First-principles data

r²SCAN gives Zn3Be4O7 (space group P21) a volumetric mass density of 4.72 g/cm³, an E$_{hull}$ (compound itself excluded from the hull) of 32 meV atom⁻¹ and a crystal binding energy relative to isolated atoms of 5.19 eV per atom. r²SCAN+U predicts that Mo$_7$Ta$_{16}$CrO$_{48}$ (space group P1) (remark: the magnetic order is undecided) has a largest atomic magnetic moment of 3.17 μ_B, a net magnetization of 0.00 T and an energetic preference for ferromagnetism over the lowest-lying alternative ordering of -10.9 meV per magnetic atom. r²SCAN gives WNaO$_3$ (space group Im-3) a volumetric mass density of 7.37 g/cm³, an E$_{hull}$ (compound itself excluded from the hull) of -2 meV atom⁻¹, a crystal binding energy relative to isolated atoms of 5.81 eV per atom and a density of states at the Fermi level of 0.21 per eV per atom. r²SCAN gives Y3Sc2Sn3 (space group P63/mcm) (remark: the magnetic order is undecided) a magnetic moment of 0.09 μ_B/atom. r²SCAN gives Nd$_3$WO$_9$B (space group P6$_3$) (remark: 4f moments left out) a magnetic moment of 0.00 μ_B/atom. r²SCAN predicts that V$_2$HfO$_7$ (space group P2$_1$) has a theoretical smallest direct band-gap energy E$_g$,dir of 3.29 eV. r²SCAN gives Zn3V2O8 (space group P21/c) an atomic volume of 13.3 Å³/atom. r²SCAN gives Ru$_6$MgSc$_4$As$_6$ (space group Im-3m) (remark: the magnetic order is undecided) a magnetic moment of 0.06 μ_B/atom. r²SCAN predicts that Nb$_4$K$_4$B$_7$AsO$_{24}$ (space group P1) has a hole self-trapping energy of 1.09 eV and a STH level depth of 2.30 eV. r²SCAN gives Sc$_4$RbS$_6$ (space group P2$_1$/m) an E$_{hull}$ (compound itself excluded from the hull) of 19 meV atom⁻¹ and a density of states at the Fermi level of 0.29 per eV per atom. r²SCAN predicts that TlLaTe2 (space group R-3m) has a theoretical smallest direct band-gap energy E$_g$,dir of 2.07 eV and a theoretical E$_g$^SOC of 1.28 eV. r²SCAN predicts that Y2Te2O7 (space group P2/c) has a static ε$_r$ of 16.5. r²SCAN gives Al$_2$CoTi$_2$Si (space group Cmcm) an average formation energy E$_f$ for a vacancy set of 2.14 eV. r²SCAN predicts that Bi$_2$Sb$_3$As$_3$O$_{12}$ (space group P-1) has a bulk modulus B of 24 GPa. HSE06 gives Zr$_2$ScBa$_3$O$_8$F (space group P4mm) a magnetic moment of 0.00 μ_B/atom. r²SCAN gives Hf$_8$N(101) (space group P2/m) an E$_{surf}$ of 2.01 J/m2.